| Formula | Space group | System | Functional | Result |
|---|---|---|---|---|
| MoTiSSe3 | P-6m2 | Sb_Ti center, 1-in-6 replacement | rev-vdW-DF2 | average DOS within approximately ±0.4 eV of the Fermi level 0.322 states/eV per atom |
| In3AsS3 | Cm | (010) surface, 8.1 Å film | r2SCAN+rVV10 | E_surf 0.5 J/m^2 |